First-principles data

[PBEsol] YSc2In3N6 (Pmmm), C substituting for N (next to 2 In and 4 Sc), 1 in 12: substitution energy = 3.60 eV
[r2SCAN+SOC] γ-molybdenum monocarbide (P-6m2, no. 187), substitutional B on the C site, 1-in-18 replacement: substitution energy = 0.72 eV
[HSE06] zirconium triselenide (P21/m, no. 11), substitutional Zn on the Se site (site 2 of 3), 1-in-24 replacement (remark: doubtful: it includes the strain energy of another functional's geometry): substitution energy = 0.68 eV
[optB88-vdW] Sr-Pt-Sn compound Sr3PtSn3 (P-1, no. 2), substitutional Sb on the Sn site (next to 1 Pt and 1 Sn), 1-in-12 replacement (remark: doubtful: it includes the strain energy of another functional's geometry): substitution energy = -0.57 eV
[PBEsol] AgCuHgGeS4 (I-4), Zn substituting for Cu, 1 in 4: substitution energy = -0.18 eV
[HSE06] Pt3Au (C2/m), Cd substituting for Au, 1 in 9: substitution energy = -1.16 eV
[r²SCAN] V2Sn2S5Se3 (Pm), Cl substituting for Se (site 2 of 3), 1 in 6 (remark: doubtful: it includes the strain energy of another functional's geometry): substitution energy = -1.59 eV
[r²SCAN] CuGaW2O8 (copper gallium tungsten oxide) (C2/c, no. 15), substitutional N on the O site (next to 1 Cu and 2 W), 1-in-32 replacement: substitution energy = 3.26 eV
[LDA] Sn3Si5C6Ge2 (P1, no. 1), substitutional P on the C site (site 4 of 6), 1-in-12 replacement (remark: doubtful: it includes the strain energy of another functional's geometry): substitution energy = 0.41 eV
[PET-OMAD-S (machine-learned potential)] La2Pd4Ga3Si (lanthanum palladium gallium silicide) (C222, no. 21), substitutional Cd on the Ga site (4-fold site), 1-in-9 replacement: substitution energy = 0.63 eV
[r²SCAN] YRh4Ge2 (yttrium rhodium germanide) (P42/mnm, no. 136), substitutional Pt on the Rh site, 1-in-16 replacement: substitution energy = -0.24 eV
[r²SCAN] Ti-Ta-Mo compound TiTa2Mo (Immm, no. 71), substitutional Zr on the Ta site, 1-in-18 replacement: substitution energy = 0.54 eV
[PET-OMat-S (machine-learned potential)] Mg-Ti-Ga compound Mg2TiGa (P4/mmm, no. 123), substitutional Mo on the Ti site, 1-in-8 replacement: substitution energy = 0.99 eV
[vdW-DF-cx] Ti-Cr compound TiCr2 (Fd-3m, no. 227), substitutional Mo on the Cr site, 1-in-16 replacement (remark: doubtful: it includes the strain energy of another functional's geometry): substitution energy = 0.38 eV
[PBEsol] Ru-Ir-Ga compound RuIr6Ga (P4/mmm, no. 123), substitutional Zn on the Ga site, 1-in-4 replacement: substitution energy = 0.48 eV
[rVV10] WTiMo2S8 (tungsten titanium molybdenum sulfide) (Pmm2, no. 25), substitutional Sc on the Mo site (site 2 of 2), 1-in-4 replacement: substitution energy = -0.73 eV
[HSE06] MnIn2GeO6 (R3, no. 146), substitutional Sb on the Mn site, 1-in-4 replacement (remark: doubtful: it includes the strain energy of another functional's geometry): substitution energy = 4.72 eV
[r²SCAN] BaSrGeSe4 (P21/m, no. 11), substitutional Bi on the Ge site, 1-in-4 replacement: substitution energy = 1.77 eV
[HSE06+D3(BJ)] IrNiSe4 (iridium nickel selenide) (C2/m, no. 12), substitutional S on the Se site (next to 2 Ir and 1 Ni), 1-in-24 replacement: substitution energy = -0.15 eV
[PET-OMat-S (machine-learned potential)] ilmenite cadmium metastannate, substitutional Ru on the Sn site, 1-in-8 replacement: substitution energy = 2.62 eV
[r2SCAN+SOC] InGaPSb (Cm), Al substituting for In (next to 1 P and 3 Sb), 1 in 9: substitution energy = -0.43 eV
[r²SCAN] L12 trinickel silicide, substitutional Nb on the Si site, 1-in-8 replacement (remark: doubtful: it includes the strain energy of another functional's geometry): substitution energy = 0.97 eV
[PET-OMat-S (machine-learned potential)] HgZn3O4 (mercury zinc oxide) (Pmn21, no. 31), substitutional Au on the Hg site, 1-in-4 replacement: substitution energy = 1.67 eV
[r²SCAN] γ-YPS, substitutional B on the Si site, 1-in-8 replacement: substitution energy = 4.49 eV